{"formula": "clean (111) surface of copper", "case": "reaction Hf(NEtMe)4 → C12H31HfN4* + H* (by C-H scission; Hf(NEtMe)4 = tetrakis(ethylmethylamido)hafnium) at a full inhibitor layer of acetic acid (bound by AcOH → C2H3O2* + ½ H2; 6.7 per nm²), supercell area 1.48 nm², p_gas = 10 Pa", "xc": "transition-state theory on rev-vdW-DF2//r2SCAN+rVV10", "remark": "not checked against measurements; a product has no bond to the surface, and might desorb; assumes that the H is carried off; the inhibitors move aside, over an unknown barrier; with estimated vibrations", "log10 of net reaction events per site per second at 150 °C, disregarding competing reactions": -29.2, "log10 of net reaction events per site per second at 250 °C, disregarding competing reactions": -24.4, "log10 of net reaction events per site per second at 350 °C, disregarding competing reactions": -21.2}
{"formula": "the gas-phase dissociation WCl5(OMe2)⁺ → WCl5 + Me2O⁺", "xc": "ωB97M-V//ωB97X-D3(BJ)", "remark": "not checked against measurements; far from the other functionals", "fragmentation energy at 0 K [eV]": 2.31}